Calculated properties

quartz (silicon(IV) oxide) (#154), N_O-H_i associate, charge-state-specific ground-state geometry; r²SCAN (remark: not checked against measurements); relaxation volume (charge +1, Fermi level at the valence band top) 1.9 Å³; relaxation volume (charge +1, Fermi level at the conduction band bottom) 16.8 Å³
indium gallium zinc oxide (InGaZnO4) (#10), Zn_Ga-H_i associate, cation-ordered structure, lowest-energy configuration for each charge state; HSE06 (remark: not checked against measurements); relaxation volume (charge +1, Fermi level at the valence band top) 10.2 Å³; relaxation volume (charge +1, Fermi level at the conduction band bottom) 13.9 Å³